formula & system & theory & remark & result \\
\hline
Ruddlesden-Popper-type Sr3Hf2O7 & (001) film at +2% biaxial strain, space group Cmc21, the ideal Ruddlesden-Popper cell's axes a ≤ b, single domain at 0 K and fixed strain & DFT (LDA) & not checked against measurements & smallest eigenvalue of the static dielectric tensor 15.9; intermediate principal component of the diagonalized static dielectric tensor 25.4; maximum static dielectric eigenvalue ε_max 42.2 \\
bare W(110) & reaction HfCp(NMe2)3 → Hf(C5H5)(NMe2)2* + NMe2* (HfCp(NMe2)3 = (cyclopentadienyl)tris(dimethylamido)hafnium) at a full inhibitor layer of HCOOH (bound by HCOOH → CHO2* + ½ H2; 7.4 per nm²), 1.48 nm² cell, gas at 10 Pa & transition-state theory on rev-vdW-DF2//r²SCAN+rVV10 & not checked against measurements; from a constrained structure, not a true saddle; the inhibitors move aside, over an unknown barrier; with estimated vibrations & lg(k/s⁻¹) for the reaction starting from the adsorbed state, 250 °C -34.0 \\
hexagonal MoSi2(10-11) surface (Si-terminated) containing one Ga-on-Mo point defect at a depth of 2.4 Å & - & r²SCAN+rVV10 on rescaled rev-vdW-DF2 geometries & the same calculation in rev-vdW-DF2 missed its lab check on pure metals; metastable, as a structure with a displaced host atom lies lower & substitution energy of Ga for Mo (Ga referenced to gas-phase GaH3 minus 3/2 H2, Mo to solid Mo) 1.77 eV; segregation energy E_seg with respect to the same type of site at a depth of 4.6 Å (negative if this site is favoured) -0.86 eV \\
β-Si3N4(0001) surface terminated with 6.0 NH2 and 6.0 NH per nm² & band of the antisymmetric N-H stretch of weakly hydrogen-bonded NH2 bonded to Si (2 modes per cell) at the reacting site after the step N-H* + Hf(MeCp)2Me(OMe) → N-Hf(MeCp)2(OMe)* + CH4, 1.5 nm² surface cell & r²SCAN+rVV10 & the product may have lower forms & mean bond distance of the stretching bonds 1.012 angstrom; Cartesian force constant of the bonded pair projected onto the bond axis 41.7 eV/Å²; hydrogen-bond length from H to N or O 2.30 Å \\
initially bare Cu(111), after adsorbing 9.1 F per nm² & reaction F(g) → F(surface), 0.66 nm² cell & RPBE//r²SCAN+rVV10 & r2SCAN+rVV10 missed its lab check & avg. reaction energy, zero to current coverage -3.32 eV \\
magnesium-doped Hf0.5Zr0.5O2 in the polar Pca2_1 phase, Mg on 3.12% of cation sites with compensating V_O on 1.56% of O sites & (111) film, +2% biaxial strain, one Zr16Hf15MgO63 SQS & DFT-PBEsol & not checked against measurements & mean static dielectric constant at fixed strain 27.0; static dielectric constant perpendicular to the film plane at constant strain 25.7; ⟨ε∞⟩ 5.24; static dielectric tensor component ε11 at fixed strain, with 1 along the long axis a 22.4; b-axis static k value at fixed strain 29.5; static dielectric constant along the polar c axis at fixed strain 29.2 \\
Si32C16O48H32 model of organosilicate glass (SiCOH) in which one bridge in four is CH2 & one NO molecule & r²SCAN+rVV10 & not checked against measurements; the glass is a bond-switching model; the search can miss sites where the gas takes an electron or reacts; in some cells a lower site may be missing & median diffusion barrier over 5 cells (highest point on the lowest-barrier path through the glass, relative to the lowest-energy site) 0.63 eV; ZPE-corrected Ea for diffusion (energy maximum on the lowest-barrier route through the amorphous solid, relative to the deepest site, median of 5 cells) 0.65 eV \\
bare (0001) face of ruthenium & reaction HfCp2Cl2 → C10H9Cl2Hf* + H* (by C-H scission; HfCp2Cl2 = dichlorobis(cyclopentadienyl)hafnium) at a full inhibitor layer of aniline (bound by aniline → C6H6N* + ½ H2; 1.9 per nm²), supercell area 1.57 nm², p_gas = 10 Pa & transition-state theory on rev-vdW-DF2//r²SCAN+rVV10 & not checked against measurements; assumes that the H is carried off; with estimated vibrations & log10 of the net turnover frequency in s⁻¹ at 150 °C, neglecting competing reactions 3.2; log10 of the net turnover frequency in s⁻¹ at 250 °C, neglecting competing reactions 2.3; log10 of the net turnover frequency in s⁻¹ at 350 °C, neglecting competing reactions 1.7 \\
amorphous oxide of In and Ga in the atomic ratio 1:5 & O atom (neighbours Ga at 1.86 Å (which has 4 O), Ga at 1.93 Å (5 O), In at 2.04 Å (5 O); 2.59 Å from the defect) at interstitial H (charge 0; as unbonded H; nearest metals Ga at 2.2 Å, Ga at 2.9 Å, Ga at 3.0 Å, Ga at 3.1 Å and Ga at 3.1 Å) & DFT (r2SCAN) & a learned potential made the glass; this form is never the stable one in HSE06 & integrated s spin density within the atom's PAW sphere 0.001 electrons; l = 1 projected spin population in the atom's PAW augmentation sphere 0.032 electrons \\
AlN, layered hexagonal, buckling suppressed by constraint, Sc dopant on 50% of cation sites & fully relaxed, single Al24Sc24N48 SQS & HSE06 on r²SCAN+rVV10 geometries & this method missed its lab check & theoretical bandgap (counting any defect levels) 2.19 eV \\
single gas-phase pair of neutral V and Ge atoms & lowest state found, head-on (180° c.m. scattering), c.m. energies & scalar-relativistic MP2 & not checked against measurements; less sure, as one determinant describes the pair poorly & minimum approach distance at an energy of 30 eV 1.257 angstrom \\
loss of one O atom from adsorbed HCOO to the Ni(111) surface, leaving HCO* and O* & - & harmonic transition-state theory on rev-vdW-DF2 & this method missed its lab check on barriers & log10 kf(200 °C) in s⁻¹ 1.8; log10 kf(300 °C) in s⁻¹ 3.7; log10 kf(400 °C) in s⁻¹ 5.0; log10 of the reverse rate constant in s⁻¹ at 300 °C, per site at unit coverages 6.0 \\
gaseous OsOCl2 & name: dichlorooxoosmium & B2GP-PLYP-D3(BJ)//ωB97X-D3(BJ) & - & ΔE(singlet → triplet) excluding zero-point energy 0.36 eV \\
gas-phase dissociative electron attachment e⁻ + GaMe2(OMe) → GaMe(OMe) + CH3⁻ & - & B2GP-PLYP-D3(BJ)//ωB97X-D3(BJ) & not checked against measurements & thermochemical threshold at 0 K 3.17 eV \\
OSG network (SiCOH) of composition Si22C22O33H66 with as many CH3 groups as silicon atoms & reaction Si-CH3 + H2 → Si-H + CH4 of one molecule with one Si-CH3 bond, unreacted molecule next to one representative bond, d(Si–C) = 1.84 Å, attacked Si bound to 3 O + 1 C, leaving C to 3 H + 1 Si, angles to the bond at C = 111°, 111°, 111° & r²SCAN+rVV10 & the glass is a bond-switching model & leaving-group distance d(Si–C_lg) at the attacked Si 1.84 angstrom; distance between the attacked Si and the attacking H of the molecule 4.34 angstrom; d(H_attacking–H_transferred) 0.75 angstrom; internuclear distance r from the migrating H to the leaving-group C 3.69 angstrom \\
the gas-phase dissociation SiF2⁻ → SiF⁻ + F & - & ωB97M-V//ωB97X-D3(BJ) & not checked against measurements & dissociation energy at 0 K 6.12 eV \\
otherwise H-terminated Ge(001)-(2×1) & reaction SbH3(g) → SbH2* + H* (dissociative adsorption) at the two atoms of one dimer (bare Ge and bare Ge), 2.56 nm² supercell & transition-state theory on r²SCAN+rVV10 & this method missed its lab check on barriers & log10 of the reaction rate per free site in s⁻¹ from the gas at 1 Torr and 300 °C 4.1; log10 of the reaction rate per free site in s⁻¹ from the gas at 1 Torr and 400 °C 3.8; log10 of the reaction rate per free site in s⁻¹ from the gas at 1 Torr and 500 °C 3.6; log₁₀ of the first-order rate constant for reaction from the adsorbed state, in s⁻¹, at 300 °C 8.4; log₁₀ of the first-order rate constant for reaction from the adsorbed state, in s⁻¹, at 400 °C 9.0; log₁₀ of the first-order rate constant for reaction from the adsorbed state, in s⁻¹, at 500 °C 9.3 \\
gas-phase dissociative ionization e⁻ + InCl2(StBu) → InCl2 + StBu⁺ (rearranged) + 2 e⁻ & - & r²SCAN-D4//ωB97X-D3(BJ) & not checked against measurements & thermochemical threshold at 0 K 9.02 eV \\
InGaZnO4 in the amorphous phase & O atom (neighbours Ga at 1.85 Å (which has 4 O), In at 2.09 Å (5 O), In at 2.23 Å (5 O); 2.83 Å from the defect) at an O vacancy (charge +2; the missing O was bonded to 3 In and 1 Ga; nearest metals In at 2.2 Å, Ga at 2.2 Å, In at 2.4 Å, In at 2.9 Å and Zn at 3.5 Å) & r²SCAN with a full core hole & such values missed their lab check; a learned potential made the glass & O K-edge XAS onset shift vs. the same atom in the defect-free structure -0.10 eV; O K-edge XAS spectral centroid relative to that of the same atom in the absence of the defect 0.19 eV \\
polar orthorhombic (space group No. 29) ZrO2 with Ge on 6.25% of cation sites and uncompensated V_O on 1.56% of the O sublattice & zero stress, single Zr30Ge2O63 SQS, homogeneous polarization switching via the tetragonal phase & r²SCAN+rVV10 & - & saddle-point volume per cation site 33.99 Å³; theoretical bandgap (at the transition state) 3.27 eV \\
the gas-phase dissociative ionization e⁻ + AlMe(NMe2) → AlMe⁺ + NMe2 + 2 e⁻ & - & B2GP-PLYP-D3(BJ)//ωB97X-D3(BJ) & not checked against measurements & thermochemical threshold at 0 K 10.11 eV \\
SiBr* ⟶ Br* + Si* dissociation on the Si-terminated (110) facet of Mo3Si & - & harmonic transition-state theory on r²SCAN+rVV10//rev-vdW-DF2 & the same calculation in rev-vdW-DF2 missed its lab check on barriers; the saddle is mainly another motion than the bond's breaking & log10 kf(200 °C) in s⁻¹ 9.4; log10 kf(300 °C) in s⁻¹ 10.0; log10 kf(400 °C) in s⁻¹ 10.4; log10 of the reverse rate constant in s⁻¹ at 300 °C, per site at unit coverages 7.9 \\
perovskite SrTiO3 with 1 Ga for Ti and 1 Nb for Ti in 8 formula units & lowest arrangement found, stress-free, space group P1, pseudocubic axes a ≤ b ≤ c, single domain at 0 K and fixed strain & DFT (LDA) & the same calculation in r2SCAN+rVV10 missed its lab check; functionals disagree over twofold along one direction; the cell is polar, so this may be a frozen ferroelectric's response; omits the quantum motion that keeps real SrTiO3 non-polar & smallest eigenvalue of the static dielectric tensor 136; intermediate principal component of the diagonalized static dielectric tensor 155; maximum static dielectric eigenvalue ε_max 300 \\
the gas-phase reaction Cu3Cl3 → 3 CuCl & - & ωB97M-V//PBE0-D3(BJ) in PySCF & not checked against measurements; unsure, as CCSD(T) disagrees & ΔH_diss at 298 K 510.5 kJ mol⁻¹ \\